First-principles data

## Ta3Mo5 [I4mm, no. 107], vanadium substitutional on Ta (next to 8 Mo and 6 Ta), 1 out of 12
optB88-vdW results
remark: doubtful: it includes the strain energy of another functional's geometry
ΔE_sub: 0.27 eV

## L12 PdCu3, Zr substitutional on Pd (Zr_{Pd}), 1 out of 8
r2SCAN+D3(BJ)-ATM results
ΔE_sub: 0.57 eV

## Pt2Si3 [P63/mmc, no. 194], Au substitutional on Pt (Au_{Pt}), 1 out of 16
AM05 results
remark: doubtful: it includes the strain energy of another functional's geometry
ΔE_sub: 1.74 eV

## O1-NiO2 [P-3m1], Au substituting for Ni, 1 in 9
r2SCAN+D3(BJ) results
remark: doubtful
ΔE_sub: 4.20 eV